Simulation summary

Calculations on HfZrVTe₆ [P3m1] with PBE+D3(BJ) yield a formation energy of -0.65 eV per atom.

Calculations on ordered In₀.₅Ga₀.₅P₀.₇₅As₀.₂₅ [Pmm2] with DFT (PBEsol) yield a formation energy of -0.27 eV per atom.

Calculations on zirconium diselenide [I4₁/amd] with SCAN (remark: doubtful: it includes the strain energy of another functional's geometry) yield a formation energy of -1.40 eV per atom.

With WC, we obtain for ordered Hf₀.₆Zr₀.₄C [C2/m] (remark: doubtful: it includes the strain energy of another functional's geometry) a formation energy of -1.04 eV per atom.

Calculations on ordered In₀.₅Ga₀.₅Se [P6₃mc] with PBE+D3(BJ) yield a formation energy of -0.50 eV per atom.

With PBE+U, we obtain for Na2CuCrF6 [Pnnm] a formation energy of -2.68 eV per atom.

Calculations on FePtNi₂ [P2/m] with DFT (PBE) (remark: doubtful: it includes the strain energy of another functional's geometry) yield a formation energy of -0.08 eV per atom.

Calculations on ordered K₀.₅Na₀.₅Co₂Se₂ [C2/m] with SevenNet-l3i5 (machine-learned potential) yield a formation energy of -0.47 eV per atom.

Calculations on GaTaC₂ [P6₃mc] with PET-OMAD-S (machine-learned potential) yield a formation energy of 0.32 eV per atom.

With r2SCAN meta-GGA, we obtain for ScInGa₂O₆ [R3] (remark: doubtful: it includes the strain energy of another functional's geometry) a formation energy of -2.42 eV per atom.

Calculations on InAl₆PAs₆ [Imm2] with r2SCAN meta-GGA (remark: doubtful: it includes the strain energy of another functional's geometry) yield a formation energy of -0.60 eV per atom.

Calculations on PbLa₂HfO₆ [P2₁/c] with DFT-LDA yield a formation energy of -3.32 eV per atom.